PbCdSSe in P3m1, no. 156
functional: GLLB-SC
remark: doubtful
mean electron effective mass: 0.25 m_e

Ba2TlSbO6 in I4/m, no. 87
functional: r2SCAN
remark: without LO-TO splitting
highest zone-center phonon frequency: 702 cm-1